Simulation summary

Compound; System; Functional; Remark; Result
homogeneous gas reaction in which Mo(CH2CHCH2)4 and SiH2Cl2 swap ligands to yield Mo(CH2CHCH2)3Cl and SiH2ClCH2CHCH2; -; ωB97X-D3(BJ); -; "length of the reacting Mo–C bond in the first reactant 2.29 Å; Mayer bond order (MBO) of the reactive Mo–C bond in the first reactant 1.93; net charge on the Mo atom in reactant 1 by Hirshfeld partitioning 0.48 e; second reactant's reacting Si–Cl bond length 2.04 Å; second-reactant Mayer bond order for the Si–Cl bond that undergoes reaction 1.18; Hirshfeld charge of the silicon atom in the second reactant 0.35 e"
short-circuited Mo(110)/Pca2_1-Hf0.5Zr0.5O2(001)/Mo(110) heterostructure; film of 8 cation layers, cation-ordered alloy, lattice-matched bcc Mo, sharp interfaces and one domain, cubic fluorite as the P = 0 reference, first metal plane of the top electrode made of Ta, P up, toward the top interface; r²SCAN+rVV10; the same calculation in HSE06 missed its lab check; "electron SBH at the interface on the tail side of the polarization vector 1.56 eV; φBn at the interface where P points from the film into the electrode 1.21 eV; hole barrier height for polarization directed away from the interface 3.06 eV; Schottky barrier for holes ΦBp (P toward the contact) 3.41 eV"
beta-silicon nitride; Hg_Si defect, charge 0, spin 1, about Cs symmetry, nucleus: N with 3 Si at 1.72 to 1.73 Å, 4.79 Å from the atom with the most spin, mean of 2 alike; PBEsol on HSE06 geometries; -; "isotropic hyperfine parameter A_iso of ¹⁴N 1.34 MHz; ¹⁴N anisotropic hyperfine constant b (A∥ = a + 2b) 1.57 MHz; ¹⁴N quadrupole coupling constant e²qQ/h -1.83 MHz; integrated spin magnetization in the atom's Voronoi volume 0.060 electrons"
zinc-blende SiGe; Cr_Si defect, an ordered alloy, charge -1, spin 3/2, about C3v symmetry, nucleus: Si with 4 Ge at 2.40 to 2.41 Å, 3.91 Å from the atom with the most spin, mean of 6 alike; hybrid DFT (HSE06); may be spin-contaminated; "integrated spin magnetization in the atom's Voronoi volume -0.016 electrons; s contribution to the site's PAW-sphere spin magnetisation 0.001 electrons; l = 1 component of the spin population in the atom's PAW sphere -0.003 electrons; integrated d spin density inside the atomic PAW sphere -0.002 electrons"
amorphous mixed oxide of indium, gallium and zinc in the atomic proportions 1:1:4; Ga atom (bonded to 4 O at 1.79 to 1.86 Å), quenched structure 5, no defects; DFT (r2SCAN); "such values missed their lab check; a learned potential made the glass"; "⁷¹Ga quadrupolar coupling constant C_Q -14.6 MHz; EFG tensor asymmetry 0.16"
germanium adatom on copper (111); -; RPBE; not checked against measurements; adsorption energy referenced to the isolated gas-phase atom (negative if bound) -3.056 eV
3C-silicon carbide; Ni_Si defect, 3C polytype, charge 0, spin 1, about Cs symmetry, nucleus: Ni with 4 C at 1.95 to 1.96 Å, part of the defect and with the most spin; DD-PBE0 on HSE06 geometries; not checked against measurements; CQ(⁶¹Ni) 40.9 MHz
clean (0001) surface of cobalt; C atom (bonded to 2 O and C, and to Co of the surface) of intact adsorbed CF3COOH, coverage 1.19 × 10¹⁴ cm⁻²; r²SCAN on r²SCAN+rVV10 geometries; -; "ground-state q_Bader(C) 0.94 e; final-state partial charge on C from Bader analysis, including the charge of the core hole 0.03 e; increase in the adsorbate's Bader electron population with the core hole (an overestimate of the charge transfer) 0.77"